DFT results

crystal, method, remark, result
"lone Y ad-atom directly on MgO(100), with no layer in between", r2SCAN+rVV10, -, "shortest adatom–O bond length at the saddle point of the hop with the lowest activation energy 2.58 Å; Δz from the clean surface's topmost atom, at the saddle point of the hop with the lowest activation energy 2.31 Å; net Bader charge at the saddle point of the lowest-energy hopping path 0.19 e; absolute Hirshfeld spin moment of the adatom at the saddle point of the easiest hop 0.77 Bohr magnetons"
vapor-phase conversion of SiHCl2CH2CH3 and Zn(C2H5)2 into SiHCl(CH2CH3)2 and Zn(C2H5)Cl by exchange of ligands, r2SCAN-D4//ωB97X-D3(BJ), not checked against measurements, activation enthalpy ΔH‡ at 298 K for the singlet pathway from isolated reactants 78.8 kJ/mol